hexagonal boron nitride, magnesium–magnesium defect pair (Mg_B–Mg_B), at the measured lattice, charge 0, atom: Mg with 4 N at 1.98 to 2.24 Å, part of the defect by r²SCAN ΔSCF (remark: such values missed their lab check, which had only other elements; the frozen core may make Mg's shifts 10 to 20% too large) → Mg 2p binding energy minus that of magnesium substituting for boron in charge state -1 2.71 eV, initial-state term of ΔEB(Mg 2p) (reference: Mg on the B site, defect charge -1) 2.68 eV, final-state relaxation contribution to the Mg 2p BE shift (reference: Mg on the B sublattice at charge -1) 0.03 eV
cubic aluminium nitride (AlN) (No. 216), cleavage fracture on (100) planes, cleaved with a step, in-plane cell dimensions 6.18 × 6.18 Å by r²SCAN (remark: not checked against measurements; may depend on the slab's thickness) → relaxed W_sep (two-surface total, lowest-energy r2SCAN geometry found) 7.96 J m-2
A-type lanthanum(III) oxide, zirconium–nitrogen defect pair (Zr_La–N_O), -2 charge state, 6-fold coordinated O site, Cs symmetry by r²SCAN → length of the defect's N-Zr bond 2.088 Å, net integrated spin magnetization 0 μB
clean silicon (001)-2×1 with an phosphorus top layer, neutral In atom on Si's site, periodic cell with a 2.36 nm² cross section by r²SCAN+rVV10 (remark: its k-points omit Γ, so the gap may be too wide) → highest occupied level of the slab (with In in the fourth atomic layer (under a dimer row), relative to vacuum) -5.75 eV, lowest unoccupied level of the slab (with In in the fourth atomic layer (under a dimer row), relative to vacuum) -5.61 eV, highest occupied level of the slab (with In in the sixth atomic layer, relative to vacuum) -5.78 eV, lowest unoccupied level of the slab (with In in the sixth atomic layer, relative to vacuum) -5.67 eV
O vacancy with added H and F near the interface of orthorhombic Hf0.5Zr0.5O2(100) on amorphous SiO2, offset 0.3 Å from interface no. 1 toward the interior of the orthorhombic Hf0.5Zr0.5O2 by HSE (remark: one site in one model) → integrated spin density in charge state +2 0.00 μB
wurtzite gallium mononitride, manganese–aluminum defect pair (Mn_Ga–Al_Ga), charge 0, spin 2, about Cs symmetry, nucleus: Mn with 4 N at 1.95 to 2.02 Å, part of the defect and with the most spin by PBEsol on HSE06 geometries (remark: transition-metal guests' couplings missed their lab check; the orbital term is left out, and may be large) → A_iso(⁵⁵Mn) -84.5 MHz, A_aniso(⁵⁵Mn) (A∥ = A_iso + 2A_aniso) 18.0 MHz
(101) surface of α-cristobalite SiO2 bearing 4.9 single silanols per nm², with 0.6 HCl per nm² added, recoil ejection of H2O from the surface, 0 K, 1.63 nm² cell, kick of H2O as one unit along the outward surface normal, not covalently bound, O 0.34 Å beneath the topmost atom by RPBE on r²SCAN geometries (remark: not checked against measurements) → energy required to fully detach neutral H2O without re-optimisation of either fragment 0.40 eV
amorphous oxide of Ga and Zn in the atomic ratio 1:2, Ga atom (bonded to 4 O; 3.17 Å from the defect) at interstitial H (charge -1; as a hydroxyl; nearest metals Zn at 2.4 Å, Zn at 2.5 Å, Ga at 2.6 Å, Zn at 2.7 Å and Ga at 3.2 Å) by LAK on r²SCAN geometries (remark: such values missed their lab check; a learned potential made the glass; the structure isn't a minimum in HSE06; metals trap two of the electrons, and in HSE06 such forms are almost never as stable as charge +1; includes a lasting rearrangement of the glass) → C_Q(⁷¹Ga) 9.3 MHz
cubic nickel disilicide (NiSi2) (No. 225), platinum diffusion by exchange with a vacancy, occupying the Si lattice site, associated with a missing Si atom by r²SCAN → net atomic charge of Pt from Bader analysis, lowest-energy state -0.98 e, magnetic moment of Pt in the lowest-energy state 0 μB, ΔV_rel (ground state) -9.6 Å3, closest Pt-Si contact in the lowest-energy structure 2.56 Å, closest Pt-Ni contact in the lowest-energy structure 2.57 Å
Cu (Fm-3m), adsorbed atomic P on the (111) surface, unreconstructed, with the B step (close-packed, with a triangular microfacet), on the vicinal (332) surface with terraces 11.7 Å wide, one P per 7.6 Å of step, with P in the terrace's middle, in an hcp hollow, bonded to 3 Cu of the terrace by GGA-PBEsol (remark: converged only to about 0.04 eV) → WF shift vs. the pristine surface 0.18 eV
diamond cubic elemental silicon, fluorine–arsenic defect pair (F_i–As_Si), total magnetic moment 0 μB for q = +2 and 1 μB for q = +1 by DD-r²SCAN (remark: one charge is never the lowest (negative U); the pair isn't bound at some charges) → mass-weighted atomic displacement between the relaxed +2 and +1 charge states 1.71 amu^½ Å, max. atomic displacement, +2/+1 0.21 Å
zinc-blende GeSi, iridium atom occupying a silicon lattice site (Ir_Si), ordered approximant, net defect charge +1 e, 1×10²⁶ defects/m³, e-ph scattering omitted by r²SCAN + T-matrix and Boltzmann transport (remark: this method missed its lab check on dopants that give free carriers; the real, disordered material conducts heat much less well) → reduction in lattice thermal conductivity at 300 K 70 %, additional thermal resistivity at 300 K 18 m K/kW
monoclinic zirconium oxide (No. 14), manganese atom occupying a zirconium lattice site (Mn_Zr), charge -2, spin 5/2, about C1 symmetry, nucleus: O with 3 Zr at 2.10 to 2.21 Å and 1 Mn at 2.33 Å, 2.33 Å from the atom with the most spin by HSE → ¹⁷O A_iso -5.55 MHz, ¹⁷O anisotropic hfi parameter (A∥ − a)/2 -1.11 MHz, nuclear quadrupole coupling constant of ¹⁷O 0.53 MHz, asymmetry parameter of the electric-field-gradient (EFG) tensor 0.45, net unpaired spin inside the atomic Voronoi polyhedron 0.036 electrons, l = 0 projected spin population in the atom's PAW sphere 0.003 electrons
bare (110)-oriented Mo, loss peak (mostly the symmetric C-H stretch of CH3 bonded to Si) in the infrared difference spectrum (after less before, reacting groups only, field normal to the surface, 20 cm-1 line width) of the step Cl* + SiMe3* → SiMe3Cl (earlier: SiMe3Cl dissociates at its bond to Cl), lateral cell size 1.1 nm² by r²SCAN+rVV10 (remark: such values missed their lab check in r2SCAN+rVV10; the product may have lower forms) → harmonic vibrational frequency 2993 cm⁻¹
alpha-aluminium oxide (No. 167), arsenic atom occupying an oxygen lattice site (As_O), uncharged, spin moment 1 μB per defect, 1e20 defects per cm³ by PBEsol (partly with r²SCAN force constants) + T-matrix and Boltzmann transport (remark: the same calculation in r2SCAN missed its lab check; leaves out scattering by the defect's spin or reorientation) → in-plane (⊥ c) lattice thermal conductivity at 300 K 24.4 W/m·K, lattice thermal conductivity along the c axis at 300 K 24.0 W/m·K
ligand redistribution GeCl(CH3)3(g) + Al(CH3)3(g) → Ge(CH3)4(g) + Al(CH3)2Cl(g) by PBE0-D3(BJ)//ωB97X-D3(BJ) (remark: not checked against measurements) → ΔH_rxn at 298 K -64.2 kJ/mol
reaction AlH(EtCp)* → Al(EtCp)* + H* on Al-terminated NiAl(100) by r²SCAN+rVV10//rev-vdW-DF2 (remark: the same calculation in rev-vdW-DF2 missed its lab check; an adsorbate's ring lies on the surface, and has nearly left its metal) → activation energy (Ea) relative to the adsorbed reactant state 0.69 eV
β-gallia, rhenium atom occupying a gallium lattice site (Re_Ga), charge +2, spin 1, on the Ga site with 6 O at a mean 2.00 Å, about C1 symmetry, nucleus: Ga with 4 O at 1.81 to 1.90 Å, 3.42 Å from the atom with the most spin by PBEsol on HSE06 geometries → ⁶⁹Ga quadrupole coupling constant 29.7 MHz, net unpaired spin inside the atomic Voronoi polyhedron 0.007 electrons
amorphous InGaZnO4 with 6.9 OH/nm², band of the bend of OH bonded to Ga and In (one mode per cell) at the reacting site after the step O-H* + Si2Cl6 → O-Si(SiCl3)Cl2* + HCl (SiCl3 = trichlorosilyl), lateral cell size 1.2 nm² by GGA-PBEsol (remark: not checked against measurements; one small patch, and a learned potential made the glass; the product may have lower forms; rough, from few k-points) → IR intensity per cell summed over both in-plane directions 240 km/mol
amorphous oxide of In and Zn in the atomic ratio 1:5, O atom (neighbours Zn at 1.95 Å (which has 4 O), Zn at 1.95 Å (4 O), Zn at 2.03 Å (5 O), Zn at 2.29 Å (4 O); 3.33 Å from the defect) at an O vacancy holding one H (charge +1; as H on metal; the missing O was bonded to 1 In and 3 Zn; nearest metals Zn at 2.1 Å, Zn at 2.2 Å, Zn at 2.4 Å, In at 2.4 Å and Zn at 3.1 Å) by LAK on r²SCAN geometries (remark: such values missed their lab check; a learned potential made the glass) → oxygen-17 quadrupolar coupling C_Q -3.43 MHz, EFG tensor asymmetry 0.66
TaN (P-6m2), Os migration by the vacancy mechanism, on N's site, paired with a vacancy of N by RPBE on r²SCAN geometries (remark: the same calculation in r2SCAN missed its lab check; may not be converged with the cell's size) → activation energy for diffusion with a frozen-in vacancy concentration 1.30 eV
Si at the Σ3 (111)[1-10] symmetric tilt grain boundary in bcc W, 1.44 solute atoms per nm² by r²SCAN (remark: this method missed its lab check) → ΔE_seg of the lowest-energy segregation site vs. the most stable bulk W site (negative = favourable) -1.65 eV
gas-phase dissociative electron attachment e⁻ + WCl5(thf) → WCl4(thf)⁻ + Cl, thf: tetrahydrofuran by PBE0-D3(BJ)//ωB97X-D3(BJ) (remark: not checked against measurements) → Eth (thermochemical, 0 K) 1.03 eV
(001)-(2×1) surface of Ge, clean away from the reaction site, reaction NH2* → NH* + H* (decomposition of an adsorbed fragment; the group's H moves to a surface Ge atom that is two bonds from its site, and its N atom bonds to a surface Ge atom that is bonded to its site) at neighbouring atoms of two dimers in one row (Ge-NH2 and Ge-H), 2.56 nm² slab cell by rev-vdW-DF2//r²SCAN+rVV10 (remark: not checked against measurements) → reaction energy into the product at the optimal site identified 0.32 eV
an intermediate of the gas-phase ligand exchange Ta(CH3)F4 + Al(CH3)3 → Ta(CH3)2F3 + Al(CH3)2F, singlet, with both the old and the new bonds by PW6B95-D3(BJ)//ωB97X-D3(BJ) (remark: not checked against measurements) → ΔH_298 with respect to the isolated reactants -86.5 kJ/mol
CuAu-I ordered InGaAs2 (No. 115), vacancy–silicon defect pair (V_In–Si_In), ordered alloy, ground-state structure in each charge state by r²SCAN (remark: not checked against measurements) → charge-state -2 relaxation volume, Fermi level pinned to the valence band edge -41.1 Å3, relaxation volume (charge state -2, electron reservoir at the CBM) -71.9 Å3, ∂E^f/∂ε_biax, (001) plane, tensile ε > 0, q = -2, EF = VBM 227 meV/%, min. dE_f/dε over orientations (uniaxial stress ∥ [100], tetragonal cell, tensile ε > 0, q = -2, EF = E_VBM) 104 meV/%, max ∂E_form/∂ε for uniaxial stress along tetragonal [100], tension positive, maximum taken over orientations, charge state q = -2, εF = VBM 119 meV/%
amorphous GaF3, reaction Ga(HCOO)2* + F* + HCOOH(g) → Ga(HCOO)3* + HF(g) at a top Ga atom (originally bonded to 5 F), lateral cell area of 1.39 nm² by HSE06-D3(BJ)//r²SCAN+rVV10 (remark: not checked against measurements; one site of one small amorphous model) → reaction energy for uptake of the ligand 0.05 eV
cubic carbon (C) (No. 227), hydrogen–magnesium defect pair (H_i–Mg_C), charge +1, spin 1, about C3v symmetry, nucleus: C with 1 H at 1.01 Å and 3 C at 1.51 Å, 2.94 Å from the atom with the most spin by r²SCAN on HSE06 geometries → net unpaired spin inside the atomic Voronoi polyhedron -0.002 electrons
surface reaction CH3C_ads → CH2C_ads + H_ads on single-crystal Rh(100) by r²SCAN+rVV10//rev-vdW-DF2 (remark: the same calculation in rev-vdW-DF2 missed its lab check) → activation energy (Ea) relative to the adsorbed reactant state 0.65 eV
cubic magnesium monoxide (MgO) (No. 225), nitrogen–fluorine defect pair (N_O–F_O), charge +1, spin 1/2, about C2 symmetry, nucleus: O with 6 Mg at 2.09 to 2.11 Å, 3.02 Å from the atom with the most spin, mean of 2 alike by r²SCAN on HSE06 geometries → net unpaired spin inside the atomic Voronoi polyhedron 0.008 electrons
(110) surface of zinc-blende ZnS with a H2S coverage of one per top Zn, one third of it dissociated into SH and H, etch step *Zn + *SH + HI(g) → *Zn-I + H2S(g) (HI turning SH into H2S), lateral cell area of 1.22 nm² by r²SCAN+rVV10 (remark: not checked against measurements; a higher saddle may lie on the way; no saddle was found) → ETS − EIS 0.38 eV
the aqueous cleavage of the Si-O bond of SiF3-OSiH3 (a cluster model of SiO2) by H3PO4, 4 further explicit waters, etchant at 1 mol/L, an alternative to the lowest path found, associative path by PBE0-D3(BJ)/SMD//B3LYP-D4 (remark: this method missed its lab check) → Gibbs free energy barrier at 25 °C (largest rise from the reactants or any preceding minimum) 46.0 kJ/mol